At the DFT (PBE) level, SrTiGe in P4/nmm shows a magnetization M of 0.00 Bohr magnetons per atom.
According to r2SCAN+rVV10, PaSbTe in I4/mmm has a magnetization M of 0.00 Bohr magnetons per atom.
At the r2SCAN+U level, PtNiO3 in R3c, no. 161 shows a magnetization M of 0.00 Bohr magnetons per atom.
At the r2SCAN meta-GGA level, Au3Gd in Pmmn, no. 59 shows a magnetization M of 0.00 Bohr magnetons per atom.
At the HSE06 hybrid DFT level, Lu10Na9CsO20 in I-4, no. 82 shows a magnetization M of 0.00 Bohr magnetons per atom.
At the r2SCAN meta-GGA level, NiCsPO4 in P-1, no. 2 shows a magnetization M of 0.00 Bohr magnetons per atom.
According to HSE06 hybrid DFT, Ac2MgO4 in I4/mmm has a magnetization M of 0.00 Bohr magnetons per atom.
At the r2SCAN meta-GGA level, Sr3N2Te in Pnma, no. 62 shows a magnetization M of 0.00 Bohr magnetons per atom.
According to r2SCAN meta-GGA, HgCuSc2 in Fm-3m, no. 225 has a magnetization M of 0.00 Bohr magnetons per atom.
At the r2SCAN meta-GGA level, RuK2H6 in Fm-3m, no. 225 (remark: the magnetic order is undecided) shows a magnetization M of 0.00 Bohr magnetons per atom.
According to r2SCAN meta-GGA, delafossite ScCuO2 in R-3m, no. 166 has a magnetization M of 0.00 Bohr magnetons per atom.
According to r2SCAN meta-GGA, PtEuN in P4_2/mmc, no. 131 has a magnetization M of 2.27 Bohr magnetons per atom.
According to r2SCAN meta-GGA, LiZrRhPb in F-43m has a magnetization M of 0.00 Bohr magnetons per atom.
According to r2SCAN+rVV10, SnLi2Se3 in Imm2, no. 44 has a magnetization M of 0.00 Bohr magnetons per atom.
According to r2SCAN meta-GGA, CuAgLi2O2 in Fmmm, no. 69 has a magnetization M of 0.00 Bohr magnetons per atom.
At the DFT (PBE) level, AuCs in Cmcm, no. 63 shows a magnetization M of 0.00 Bohr magnetons per atom.